Computed values

Formula & Case & Functional & Remark & Relative energy of the most stable bound configuration found, referenced to the separated reactants [eV] & ΔE_reaction, most strongly bound state found to noninteracting products [eV] \\
\hline
LaF3(0001) & ligand transfer F* + BBr3 → Br* + BFBr2, which hands Br to a top La atom (originally bonded to 9 F), 1.33 nm² cell & rev-vdW-DF2//r²SCAN+rVV10 & not checked against measurements & -1.95 & 1.16 \\